Simulation summary

formula, method, remark, hopping rate per path in the second easiest direction at 25 °C [s⁻¹], hopping rate per path in the second easiest direction at 100 °C [s⁻¹], hopping rate per path in the second easiest direction at 250 °C [s⁻¹], hopping rate per path in the second easiest direction at 400 °C [s⁻¹]
lone Au atom adsorbed on Cu(110) with both in-plane lattice constants expanded by 1.5%, transition-state theory on r²SCAN+rVV10, not checked against measurements, 1.6e-08, 0.00018, 7.1, 2600
"single In adatom on Si(100)-(2×1), with one OH and one H on each dimer, and every OH on the same side of the row", transition-state theory on PBEsol with r²SCAN+rVV10's prefactor, the same calculation in r2SCAN+rVV10 missed its lab check on barriers, 140, 14000, 2.6e+06, 4.8e+07